DFT results

Compound & Space group & Method & Result \\
\hline
åkermanite-type Sr2CuSi2O7 & - & r²SCAN & mean on-site force constant Φ_ii of Sr 99 N/m; mean on-site force constant Φ_ii of Cu 173 N/m; mean on-site force constant Φ_ii of Si 747 N/m; mean on-site force constant Φ_ii of O 287 N/m \\
Mg2SnSiP4 & I-4, No. 82 & r²SCAN & mean on-site force constant Φ_ii of Mg 101 N/m; mean on-site force constant Φ_ii of Sn 189 N/m; mean on-site force constant Φ_ii of Si 235 N/m; mean on-site force constant Φ_ii of P 171 N/m \\
SrMn3(PO4)3 & Imma, No. 74 & r²SCAN+U & mean on-site force constant Φ_ii of Sr 84 N/m; mean on-site force constant Φ_ii of Mn 203 N/m; mean on-site force constant Φ_ii of P 972 N/m; mean on-site force constant Φ_ii of O 324 N/m \\
Bi2Se3 & P-3m1 & r²SCAN+rVV10 & mean on-site force constant Φ_ii of Bi 88 N/m; mean on-site force constant Φ_ii of Se 74 N/m \\
PtP2O7 & P21/c, No. 14 & r²SCAN & mean on-site force constant Φ_ii of Pt 726 N/m; mean on-site force constant Φ_ii of P 961 N/m; mean on-site force constant Φ_ii of O 385 N/m \\
Ba2OBr2 & Ibam, No. 72 & r²SCAN+rVV10 & mean on-site force constant Φ_ii of Ba 94 N/m; mean on-site force constant Φ_ii of O 102 N/m; mean on-site force constant Φ_ii of Br 35 N/m \\
Au2SeS & Cm, No. 8 & r²SCAN+rVV10 & mean on-site force constant Φ_ii of Au 166 N/m; mean on-site force constant Φ_ii of Se 165 N/m; mean on-site force constant Φ_ii of S 165 N/m \\
CaSnSe3 & R-3, No. 148 & r²SCAN+rVV10 & mean on-site force constant Φ_ii of Ca 75 N/m; mean on-site force constant Φ_ii of Sn 136 N/m; mean on-site force constant Φ_ii of Se 97 N/m \\
Ba3CaF8 & I4/mmm, No. 139 & r²SCAN & mean on-site force constant Φ_ii of Ba 125 N/m; mean on-site force constant Φ_ii of Ca 91 N/m; mean on-site force constant Φ_ii of F 62 N/m \\
BaPr2MnS5 & I4/mcm & r²SCAN & mean on-site force constant Φ_ii of Ba 44 N/m; mean on-site force constant Φ_ii of Pr 115 N/m; mean on-site force constant Φ_ii of Mn 140 N/m; mean on-site force constant Φ_ii of S 98 N/m \\
SrCaN2 & C2/m, No. 12 & r²SCAN & mean on-site force constant Φ_ii of Sr 102 N/m; mean on-site force constant Φ_ii of Ca 128 N/m; mean on-site force constant Φ_ii of N 226 N/m \\
PbO2 & Pnma, No. 62 & r²SCAN & mean on-site force constant Φ_ii of Pb 260 N/m; mean on-site force constant Φ_ii of O 156 N/m \\
TaO & Pm-3m & r²SCAN & mean on-site force constant Φ_ii of Ta 262 N/m; mean on-site force constant Φ_ii of O 224 N/m \\
Pb2CdO2Cl2 & C2/m & r²SCAN+rVV10 & mean on-site force constant Φ_ii of Pb 122 N/m; mean on-site force constant Φ_ii of Cd 139 N/m; mean on-site force constant Φ_ii of O 141 N/m; mean on-site force constant Φ_ii of Cl 42 N/m \\
NiC6N2H4Br2 & Pmc21 & r²SCAN+rVV10 & mean on-site force constant Φ_ii of Ni 143 N/m; mean on-site force constant Φ_ii of C 817 N/m; mean on-site force constant Φ_ii of N 678 N/m; mean on-site force constant Φ_ii of H 232 N/m; mean on-site force constant Φ_ii of Br 64 N/m \\
MgV5O12 & P1, No. 1 & r²SCAN+U & mean on-site force constant Φ_ii of Mg 134 N/m; mean on-site force constant Φ_ii of V 602 N/m; mean on-site force constant Φ_ii of O 237 N/m \\
RbCuC2 & P4/mmm, No. 123 & r²SCAN & mean on-site force constant Φ_ii of Rb 27 N/m; mean on-site force constant Φ_ii of Cu 197 N/m; mean on-site force constant Φ_ii of C 553 N/m \\
Sr2CaP2 & Cmc21, No. 36 & r²SCAN+rVV10 & mean on-site force constant Φ_ii of Sr 64 N/m; mean on-site force constant Φ_ii of Ca 109 N/m; mean on-site force constant Φ_ii of P 85 N/m \\
ScMo2O7F & P2/c & r²SCAN & mean on-site force constant Φ_ii of Sc 224 N/m; mean on-site force constant Φ_ii of Mo 797 N/m; mean on-site force constant Φ_ii of O 268 N/m; mean on-site force constant Φ_ii of F 101 N/m \\
defect chalcopyrite ZnAl2Se4 & - & r²SCAN & mean on-site force constant Φ_ii of Zn 94 N/m; mean on-site force constant Φ_ii of Al 174 N/m; mean on-site force constant Φ_ii of Se 138 N/m \\
Sm2US5 & Pnma, No. 62 & r²SCAN & mean on-site force constant Φ_ii of Sm 107 N/m; mean on-site force constant Φ_ii of U 185 N/m; mean on-site force constant Φ_ii of S 106 N/m \\
La3MoO7 & P212121, No. 19 & r²SCAN+U & mean on-site force constant Φ_ii of La 192 N/m; mean on-site force constant Φ_ii of Mo 477 N/m; mean on-site force constant Φ_ii of O 155 N/m \\
YBiO3 & R-3, No. 148 & r²SCAN & mean on-site force constant Φ_ii of Y 224 N/m; mean on-site force constant Φ_ii of Bi 197 N/m; mean on-site force constant Φ_ii of O 134 N/m \\
PdGeF6 & R-3, No. 148 & r²SCAN & mean on-site force constant Φ_ii of Pd 209 N/m; mean on-site force constant Φ_ii of Ge 571 N/m; mean on-site force constant Φ_ii of F 159 N/m \\